Computed values

We ran LAK on r2SCAN geometries on heavily thallium-doped 3C-SiC (F-43m, doping concentration 3.0×10²¹ cm⁻³, 6.25% C-site substitution) (periodic neutral impurities, r2SCAN lattice of the undoped host, spin-orbit coupling neglected) (remark: not checked against measurements; its carriers are neither clearly free nor bound; the valence band edge is ill-defined) and found that its calculated mean energy of the majority-spin Tl p level in the gap (above the valence band edge) is 1.38 eV, its calculated bottom of the majority-spin Tl p level in the gap (above the valence band edge) is 0.91 eV, its calculated top of the majority-spin Tl p level in the gap (above the valence band edge) is 1.85 eV, its filling of the majority-spin Tl p level in the gap is 100 % and its share on Tl of the majority-spin Tl p level in the gap is 31 %.